Simulation summary

| formula | case | theory | remark | result |
|---|---|---|---|---|
| single Cr atom adsorbed on a suspended 2H-MoSe2 monolayer | - | HSE06 | such sites, shapes and spins missed their lab check | net spin moment (charge +1) 5 μB; distance from the Cr atom to its nearest neighbour, Se (charge +1) 2.58 Å; height of the Cr atom above the sheet's outer atomic plane (charge +1) 1.69 Å; Bader charge of the Cr atom (charge +1) 0.82 e; net spin moment (charge 0) 6 μB; distance from the Cr atom to its nearest neighbour, Se (charge 0) 2.64 Å |
| regular Ge–Ge pair bond in the near-interface region of GeO2 on Ge(001) | 1.1 Å into the Ge from interface 1, at a site bonded to 3 Ge + 1 O | HSE06 | one site in one model | net spin moment (charge state 0) 0.00 μB; shortest distance across the vacancy, Ge-Ge (charge state 0) 2.51 Å |
| B on N's site beside a vacancy of N in free-standing monolayer h-BN | - | HSE06 | such sites, shapes and spins missed their lab check | net spin moment (charge +1) 0.0 μB; net spin moment (charge 0) 1 μB; net spin moment (charge -1) 0.0 μB |
| interstitial hydrogen near the interface between amorphous HfO2 and the underlying amorphous In3GaZn2O8 | amorphous In3GaZn2O8 layer, 7.0 Å away from interface 2, bonded to 1 oxygen when the charge is +1 and to 2 indium when it is -1 | HSE06 | one site in one model; its depth differs with its charge | net spin moment (charge state -1) 0.00 μB; length of the H atom's shortest bond, to In (charge state -1) 1.853 Å; intrinsic atomic orbital (IAO) charge of the H atom (charge state -1) -0.23 e |
| Mg on Ga's site with added H near the interface of amorphous SiO2 on amorphous InGaZnO4 (model 2) | 3.9 Å into the amorphous InGaZnO4 from interface 1 | HSE06 | one site in one model | net spin moment (charge state +1) 1 μB; largest Hirshfeld spin of one atom, on O (charge state +1) 0.76 μB |
| O vacancy near the interface between monoclinic HfO2(001) and amorphous SiO2, HfO2 on top | 6.2 Å deep in the a-SiO2 layer measured from interface 1, bonded to 2 Si | HSE06 | one site in one model | net spin moment (charge state 0) 0.00 μB; shortest distance across the vacancy, Si-Si (charge state 0) 2.32 Å |
| V_O defect in the interface region of SiO2 on Si(110) | 4.7 Å deep in the a-SiO2 layer measured from interface 2, bonded to 2 Si | HSE06 | one site in one model | net spin moment (charge state +2) 0.00 μB; shortest distance across the vacancy, Si-Si (charge state +2) 5.54 Å |
| a Si dangling bond (backed by three Si) near the interface of Al2O3/SiO2 on Si(001) | 0.7 Å into the Si from interface 4, the lower (001) face of Si against SiO2 | HSE06 | one site in one model | net spin moment (charge state +1) 0.00 μB; length of the Si atom's shortest bond, to Si (charge state +1) 2.282 Å; intrinsic atomic orbital (IAO) charge of the Si atom (charge state +1) 0.21 e |
| an adatom of F on free-standing monolayer 2H-WS2 | - | HSE06 | such sites, shapes and spins missed their lab check | net spin moment (charge +1) 0.0 μB; distance from the F atom to its nearest neighbour, S (charge +1) 1.58 Å; height of the F atom above the sheet's outer atomic plane (charge +1) 1.40 Å; Bader charge of the F atom (charge +1) -0.67 e; net spin moment (charge 0) 1 μB; distance from the F atom to its nearest neighbour, S (charge 0) 1.86 Å |
| interstitial hydrogen near the interface between amorphous Al2O3 and the underlying amorphous InGa3Zn2O8 | depth of 3.0 Å in amorphous InGa3Zn2O8 from interface 2, 1 O neighbor(s) in charge state +1, 1 Ga and 1 In neighbor(s) in charge state -1 | HSE06 | one site in one model | net spin moment (charge state -1) 0.00 μB; length of the H atom's shortest bond, to Ga (charge state -1) 1.536 Å; intrinsic atomic orbital (IAO) charge of the H atom (charge state -1) -0.19 e |
| OH on Se's site in free-standing monolayer 1T-SnSe2 | - | HSE06 | such sites, shapes and spins missed their lab check | net spin moment (charge +1) 0.0 μB |
| an adatom of Ni on free-standing monolayer phosphorene | - | HSE06 | such sites, shapes and spins missed their lab check | net spin moment (charge +1) 1 μB; distance from the Ni atom to its nearest neighbour, P (charge +1) 2.24 Å; height of the Ni atom above the sheet's outer atomic plane (charge +1) 1.09 Å; Bader charge of the Ni atom (charge +1) 0.44 e; net spin moment (charge 0) 0.0 μB; distance from the Ni atom to its nearest neighbour, P (charge 0) 2.10 Å |
| H_i in the interfacial region of Si4O5N2 on Si(001) | 0.5 Å inside a-Si4O5N2 from interface 1, Si coordination number 1 (q = +1) and 1 (q = -1) | HSE06 | one site in one model | net spin moment (charge state -1) 0.00 μB; length of the H atom's shortest bond, to Si (charge state -1) 1.471 Å; intrinsic atomic orbital (IAO) charge of the H atom (charge state -1) -0.10 e |
| oxygen vacancy (V_O) close to the interface between amorphous HfO2 and amorphous In2O3 | 6.5 Å deep in the a-In2O3 layer measured from interface 2, bonded to 4 In | HSE06 | one site in one model | net spin moment (charge state +1) 1 μB; shortest distance across the vacancy, In-In (charge state +1) 3.21 Å; largest Hirshfeld spin of one atom, on In (charge state +1) 0.26 μB |
| interstitial H near the interface of SiO2 on 4H-SiC(1-100) | 5.6 Å into the amorphous SiO2 from interface 2, bonded to 1 O at charge +1, bonded to 1 Si at charge -1 | HSE06 | one site in one model | net spin moment (charge state +1) 0.00 μB; length of the H atom's shortest bond, to O (charge state +1) 0.973 Å; intrinsic atomic orbital (IAO) charge of the H atom (charge state +1) 0.44 e |
| interstitial hydrogen near the interface between amorphous HfO2 and the underlying amorphous InGa3Zn2O8 | amorphous HfO2 layer, 6.0 Å away from interface 2, bonded to 1 oxygen when the charge is +1 and to 2 hafnium when it is -1 | HSE06 | one site in one model | net spin moment (charge state +1) 0.00 μB; length of the H atom's shortest bond, to O (charge state +1) 0.981 Å; intrinsic atomic orbital (IAO) charge of the H atom (charge state +1) 0.36 e |